compound, space group, system, theory, remark, magnetic moment [Bohr magnetons per atom], expt.
tetragonal UNi2Ge2, I4/mmm, -, DFT-r2SCAN, -, 0.06, -
orthorhombic FeB, Cmcm, spins parallel, DFT (LDA), -, 0.52, FeB (Pnma): saturation moment per atom = 0.56 μB (extrapolated to 0 K)
trigonal PbMnZnF6, P312, -, DFT-HSE06, -, 0.56, -
tetragonal Sc2Ni9Ga, P4/mmm, -1.2% biaxial strain in the (001) plane, DFT (LDA), -, 0.06, -
rhombohedral Ni4Sn, R-3m, -, DFT-HSE06, -, 0.59, -
trigonal IrNi4Ag, P3m1, -, DFT-r2SCAN, -, 0.63, -
monoclinic MnReB8, P2/m, on the lattice of MnFeB8, DFT-PBEsol, -, 0.05, -
orthorhombic LaYMn4Si4, Cmmm, -, DFT-PBEsol, -, 0.67, -
Mn2Fe3Tl4, P-3m1, at 12 GPa, rVV10, -, 1.44, -
tetragonal MnRu5Si4, P4/mmm, -, r²SCAN+rVV10, not the ground state, 0.38, -
trigonal Cs2IrF6, P-3m1, -, DFT-HSE06, -, 0.11, -
Fe3Al2Si, P-3m1, -, DFT-PBEsol, -, 0.15, -
orthorhombic FeCo2Ir2ZnGa2, Imma, -, DFT-r2SCAN, -, 0.70, -
orthorhombic RuF2Cl2, Cmmm, on the lattice of RuF2Br2, DFT-HSE06, -, 0.40, -
monoclinic RuCo2Pt4Ni, P2/m, -, DFT-r2SCAN, -, 0.85, -
monoclinic ScCr5, C2/m, on the lattice of ScMo5, DFT-r2SCAN, doubtful, 0.62, -
tetragonal CuMn2InS4, I-42m, -, DFT-PBEsol, -, 0.00, -
rhombohedral Ca3NiMnO6, R-3c, -1.2% biaxial strain in the (11-20) plane, DFT-HSE06, not the ground state, 0.45, -
tetragonal CaCoNiSn2, I-4m2, -, DFT-PBEsol, -, 0.19, -
monoclinic Cr3Te4, C2/m, -, DFT-PBEsol, -, 1.38, saturation moment per atom = 0.986 μB (monoclinic)
trigonal TlCdCrF6, P312, -, DFT-HSE06, -, 0.33, -
monoclinic IrMn3Ag2, Pm, -, DFT-PBEsol, -, 0.56, -
monoclinic In3TiCu2O6, C2/m, -, WC, doubtful, 0.05, -
orthorhombic MnFe3, Pmma, -, DFT-r2SCAN, -, 2.92, -